Simulation summary

zirconium antimonide (Zr5Sb4) in P63/mcm by r2SCAN → thermal expansion coefficient along the a axis at 300 K 9.1 ppm/°C, linear thermal expansion coefficient α_b at 300 K 9.1 ppm/°C, α_c(300 K) 14.1 ppm/°C
double perovskite Ca2GaTaO6, T = 600 K by r2SCAN → a-axis lattice thermal conductivity of a single 100 nm grain 2.8 W m⁻¹ K⁻¹, intragrain lattice thermal conductivity along b for a grain size of 100 nm 2.6 W m⁻¹ K⁻¹, lattice contribution to the thermal conductivity along c within one grain of size 100 nm 2.8 W m⁻¹ K⁻¹
kesterite-type Cu2ZnGeSe4 by r2SCAN → root-mean-square displacement of selenium along the c axis at 298 K 0.098 Å, Se RMS displacement ⊥ c at 298 K 0.097 Å
columbite MgNb2O6, n-type carriers by HSE06 + SOC (remark: The electrons are so heavy that they may hop rather than move in bands, which the calculation assumes) → S (300 K, doping 1e+18 cm⁻³) -734 uV/K, S (300 K, doping 1e+19 cm⁻³) -536 uV/K, S (300 K, doping 1e+20 cm⁻³) -340 uV/K, S (300 K, doping 1e+21 cm⁻³) -158 uV/K
cesium strontium cadmium telluride (Cs2SrCd2Te4) in C2/m by r2SCAN+rVV10 → rms vibrational amplitude of cesium along a single axis at T = 0 K 0.051 Å, rms vibrational amplitude of strontium along a single axis at T = 0 K 0.047 Å, rms vibrational amplitude of cadmium along a single axis at T = 0 K 0.047 Å, rms vibrational amplitude of tellurium along a single axis at T = 0 K 0.044 Å
BiCrGeO6 in P42nm by r2SCAN+U → average second-order on-site IFC of Bi atoms 470 N/m, average second-order on-site IFC of Cr atoms 348 N/m, average second-order on-site IFC of Ge atoms 352 N/m, average second-order on-site IFC of O atoms 234 N/m
YPSe2S2 in P-1, T = 300 K by r2SCAN+rVV10 → κ-weighted median phonon group velocity for transport along the least conductive direction 1.1 km/s, median heat-carrier lifetime in the least thermally conductive direction 26 ps
palladium gallium arsenide (Pd5GaAs) in P4/mmm, free holes by r2SCAN + SOC (remark: The undoped crystal's own electrons and holes change the coefficient by 10 μV/K or more up to 10²⁰ per cm³ at 300 K, up to 10²¹ at 600 K and up to 10²¹ at 900 K, and the second set's often at heavier doping and lower temperature too. Those values hang on the overlap, and on giving electrons and holes the same relaxation time. r2SCAN can close a real gap) → S (900 K, doping 1e+18 cm⁻³) 9 uV/K, S (900 K, doping 1e+19 cm⁻³) 10 uV/K, S (900 K, doping 1e+20 cm⁻³) 11 uV/K, S (900 K, doping 1e+21 cm⁻³) 20 uV/K
Ta3Ga2 intermetallic in P4/mbm by PBEsol + SOC → ρ(300 K) 19.0 micro-ohm cm
CaAlSiN3 in P21, at 600 K by r2SCAN → frequency ω at which the normalized cumulative κ_L of 100 nm grains reaches 50% 122 cm^-1, frequency ω at which the normalized cumulative κ_L of 100 nm grains reaches 90% 477 cm^-1
SrBi4Si3O13 in P63 by r2SCAN → maximum thickness-shear electromechanical coupling coefficient k² 2.5 %, largest effective e_31 of a substrate-clamped film 0.54 C/m2, max. energy harvesting FoM 1.3 GPa
Au2SbS2 in C2/m by r2SCAN+rVV10 → F_vib(50 K) 28 meV/atom, F_vib(100 K) 20 meV/atom, F_vib(200 K) -8 meV/atom, F_vib(298 K) -46 meV/atom, F_vib(600 K) -205 meV/atom, F_vib(1000 K) -476 meV/atom